* La2Ir3AuGe4 (P-4m2): r2SCAN meta-GGA nearest-neighbour bond length d(Ir–Ge) 2.44 Å, nearest-neighbour bond length d(Au–Ge) 2.59 Å, nearest-neighbour bond length d(La–Ge) 3.26 Å
* Ni3Al7 (Im-3m): r2SCAN meta-GGA nearest-neighbour bond length d(Ni–Al) 2.43 Å
* hexagonal Ti₄GeC₂As (P6̄m2): r2SCAN meta-GGA nearest-neighbour bond length d(Ti–C) 2.14 Å, nearest-neighbour bond length d(Ti–As) 2.60 Å, nearest-neighbour bond length d(Ti–Ge) 2.74 Å
* orthorhombic BaPt₅Ge₂ (Immm): r2SCAN meta-GGA nearest-neighbour bond length d(Pt–Ge) 2.45 Å, nearest-neighbour bond length d(Ba–Ge) 3.27 Å
* rhombohedral Na₃Sc₃IrO₈ (R3̄m): r2SCAN meta-GGA nearest-neighbour bond length d(Ir–O) 2.05 Å, nearest-neighbour bond length d(Sc–O) 2.11 Å, nearest-neighbour bond length d(Na–O) 2.41 Å
* monoclinic Mg₈Pd₂Zn (C2/m): r2SCAN meta-GGA nearest-neighbour bond length d(Mg–Pd) 2.69 Å, nearest-neighbour bond length d(Mg–Zn) 2.78 Å
* monoclinic KBC₃F₅ (P2₁/c): r2SCAN meta-GGA nearest-neighbour bond length d(C–F) 1.34 Å, shortest C–C distance 1.37 Å, nearest-neighbour bond length d(B–F) 1.41 Å, nearest-neighbour bond length d(K–F) 2.60 Å
* full-Heusler Sr₂AuBi: r2SCAN+rVV10 nearest-neighbour bond length d(Sr–Au) 3.43 Å, nearest-neighbour bond length d(Sr–Bi) 3.43 Å
* triclinic HfZr₃Nb (P1̄): r2SCAN meta-GGA shortest Nb–Nb distance 2.69 Å, nearest-neighbour bond length d(Zr–Nb) 2.92 Å, shortest Hf–Hf distance 3.00 Å, shortest Zr–Zr distance 3.00 Å
* triclinic NiSnOS (P1̄): r2SCAN meta-GGA nearest-neighbour bond length d(Ni–O) 1.98 Å, nearest-neighbour bond length d(Sn–O) 2.05 Å, nearest-neighbour bond length d(Ni–S) 2.31 Å
* cubic Mg₃Pt₂Al (Fd3̄m): r2SCAN meta-GGA nearest-neighbour bond length d(Pt–Al) 2.61 Å, nearest-neighbour bond length d(Mg–Pt) 2.70 Å
* tetragonal SrRh₂SnSb (P4/nmm): r2SCAN meta-GGA nearest-neighbour bond length d(Rh–Sb) 2.63 Å, nearest-neighbour bond length d(Rh–Sn) 2.65 Å, nearest-neighbour bond length d(Sr–Rh) 3.47 Å
* Sr6N3Cl2F (P-3m1): r2SCAN meta-GGA nearest-neighbour bond length d(Sr–N) 2.60 Å, nearest-neighbour bond length d(Sr–F) 2.77 Å, nearest-neighbour bond length d(Sr–Cl) 3.12 Å
* tetragonal La₂Pt₃CuGe₄ (P4̄m2): r2SCAN meta-GGA nearest-neighbour bond length d(Pt–Ge) 2.51 Å, nearest-neighbour bond length d(Cu–Ge) 2.53 Å, nearest-neighbour bond length d(La–Pt) 3.32 Å
* Al3H7S (P3m1): r2SCAN+rVV10 nearest-neighbour bond length d(Al–H) 1.69 Å, nearest-neighbour bond length d(Al–S) 2.30 Å
* Ca8Mg2Pd (C2/m): r2SCAN meta-GGA nearest-neighbour bond length d(Ca–Pd) 2.87 Å, nearest-neighbour bond length d(Ca–Mg) 3.37 Å
* trigonal Ac₃Ga₅SiO₁₄ (P3): r2SCAN meta-GGA nearest-neighbour bond length d(Si–O) 1.62 Å, nearest-neighbour bond length d(Ga–O) 1.81 Å, nearest-neighbour bond length d(Ac–O) 2.44 Å
* monoclinic YAuSi₃ (P2/m): r2SCAN meta-GGA shortest Si–Si distance 2.34 Å, nearest-neighbour bond length d(Au–Si) 2.42 Å, nearest-neighbour bond length d(Y–Si) 2.96 Å
* tetragonal Y₂Ru₅Al₉ (I4/mmm): r2SCAN meta-GGA nearest-neighbour bond length d(Ru–Al) 2.44 Å, nearest-neighbour bond length d(Y–Al) 2.98 Å
* hexagonal LaMgSn (P6₃/mmc): r2SCAN meta-GGA nearest-neighbour bond length d(Mg–Sn) 2.88 Å, nearest-neighbour bond length d(La–Mg) 3.47 Å
* Sr2Zn3Ga4Ge (P-4m2): r2SCAN meta-GGA nearest-neighbour bond length d(Zn–Ga) 2.52 Å, nearest-neighbour bond length d(Ga–Ge) 2.62 Å, nearest-neighbour bond length d(Sr–Ga) 3.30 Å
* tetragonal Sr₃Co₂O₇ (I4/mmm): r2SCAN+U nearest-neighbour bond length d(Co–O) 1.87 Å, nearest-neighbour bond length d(Sr–O) 2.52 Å
* monoclinic RbNd(CO₃)₂ (C2/c): r2SCAN meta-GGA nearest-neighbour bond length d(C–O) 1.27 Å, nearest-neighbour bond length d(Nd–O) 2.39 Å, nearest-neighbour bond length d(Rb–O) 2.89 Å
* Cs2CeAsS3Cl2 (Pnma): r2SCAN+rVV10 nearest-neighbour bond length d(As–S) 2.24 Å, nearest-neighbour bond length d(Ce–Cl) 2.87 Å, nearest-neighbour bond length d(Cs–S) 3.38 Å